[v2-sregTM] BaScB2O6 (R-3): density of states within about 0.4 eV of the Fermi energy = 0.448 states/eV per atom
[DFT (LDA)] Al10CuMo (P-1), V(Al) (q = 0) center (next to 9 Al and 3 Cu), 36-atom cell: density of states within about 0.4 eV of the Fermi energy = 0.480 states/eV per atom
[r²SCAN+D3(BJ)] Pt3TeS2Se3 (Cm): density of states within about 0.4 eV of the Fermi energy = 0.196 states/eV per atom
[DFT (r2SCAN)] SrCaRu2Ge2 (P4mm), neutral Ca vacancy, 24-atom cell: density of states within about 0.4 eV of the Fermi energy = 0.498 states/eV per atom
[DFT (r2SCAN)] Ta3HfC2 (P-3m1), Sc(Hf) center, 1 in 6: density of states within about 0.4 eV of the Fermi energy = 0.499 states/eV per atom
[hybrid DFT (HSE06)] Ni2CoB (P1): density of states within about 0.4 eV of the Fermi energy = 0.256 states/eV per atom, spin polarisation in the vicinity of the Fermi level = -9.32 %, largest on-site spin moment = 2.140 Bohr magnetons
[HSE12] In2Rh (P4/mmm): density of states within about 0.4 eV of the Fermi energy = 0.361 states/eV per atom
[hybrid DFT (HSE06)] RhV5Si2 (P-4m2): density of states within about 0.4 eV of the Fermi energy = 0.484 states/eV per atom